When NbVO5 (P4/nmm) (in the unit cell of NbPO5) is calculated with HSE06, the calculated band gap is 3.13 eV. We ran M06-2X on C5H10N2O6 (P21) (at 4 GPa) and found that its calculated band gap is 9.56 eV. We ran r2SCAN on Pd3Pt3Si8 (P2/m) and found that its calculated band gap is 0.00 eV. When Nb7Mo (P4/mmm) is calculated with MS0, the calculated band gap is 0.00 eV.